crystal, system, theory, remark, "mean adsorption energy per O atom, O taken from gaseous H2O minus H2, negative if exothermic [eV]"
layer of atomic O on the Al-terminated γ-TiAl(110) surface, "indices of the four-atom cell, 10.2 O atoms/nm²", RPBE on rescaled rev-vdW-DF2 geometries, the same calculation in rev-vdW-DF2 missed its lab check on pure metals, -1.58
O/Ru(10-10) adlayer, 4.3 O atoms per nm², rev-vdW-DF2, this method missed its lab check on pure metals, -0.45